Computed values

We ran ωB97M-V//ωB97X-D3(BJ) on the gas-phase dissociation CrO2(OEt)2⁻ → CrO(OEt)2⁻ + O (remark: not checked against measurements; the double hybrid and the other functionals disagree) and found that its D(0 K) is 5.10 eV. When the gas-phase dissociation Sb(OH)(OiPr)2⁻ → Sb(OH)(OiPr)⁻ + OiPr is calculated with ωB97M-V//ωB97X-D3(BJ) (remark: not checked against measurements), the D(0 K) is 2.54 eV. We ran ωB97M-V//ωB97X-D3(BJ) on the gas-phase dissociation Hf(NH2)2(NMe2)2⁺ → Hf(NH2)2(NMe2) + NMe2⁺ (rearranged) (remark: not checked against measurements) and found that its D(0 K) is 2.75 eV. We ran ωB97M-V//ωB97X-D3(BJ) on the gas-phase dissociation Pt(CO)3(PMe3)⁺ → Pt(CO)2(PMe3)⁺ + CO (remark: not checked against measurements) and found that its D(0 K) is 0.54 eV. We ran ωB97M-V//ωB97X-D3(BJ) on the gas-phase dissociation TaCl4(hfac)⁺ → TaCl4⁺ + hfac (hfac: hexafluoroacetylacetonato) (remark: not checked against measurements) and found that its D(0 K) is 1.54 eV. We ran ωB97M-V//ωB97X-D3(BJ) on the gas-phase dissociation BMe3(SMe2)⁺ → BMe2(SMe2) + CH3⁺ (remark: not checked against measurements) and found that its D(0 K) is 5.13 eV. When the gas-phase dissociation Sb(NEtMe)2(OH)⁻ → Sb(NEtMe)2⁻ + OH is calculated with ωB97M-V//ωB97X-D3(BJ) (remark: not checked against measurements; the ion is at best metastable), the D(0 K) is 2.44 eV. When the gas-phase dissociation GaMe3(py)⁻ → GaMe2(py)⁻ + CH3 (py: pyridine) is calculated with ωB97M-V//ωB97X-D3(BJ) (remark: not checked against measurements; a ground state's spin is unsure; spin-contaminated), the D(0 K) is 3.26 eV. We ran ωB97M-V//ωB97X-D3(BJ) on the gas-phase dissociation VO(OEt)3⁺ → V(OEt)3⁺ + O (remark: not checked against measurements) and found that its D(0 K) is 3.18 eV. When the gas-phase dissociation Zr(OMe)4(NCMe)⁺ → Zr(OMe)3(NCMe)⁺ + OCH3 (NCMe: acetonitrile) is calculated with ωB97M-V//ωB97X-D3(BJ) (remark: not checked against measurements), the D(0 K) is 0.90 eV. We ran ωB97M-V//ωB97X-D3(BJ) on the gas-phase dissociation MoCl5(hmds)⁻ → MoCl5 + hmds⁻ (hmds: bis(trimethylsilyl)amido) (remark: not checked against measurements; far from the other functionals) and found that its D(0 K) is 3.18 eV. We ran ωB97M-V//ωB97X-D3(BJ) on the gas-phase dissociation SiF(NMe2)3⁺ → SiF(NMe2)2 + NMe2⁺ (rearranged) (remark: not checked against measurements) and found that its D(0 K) is 2.57 eV.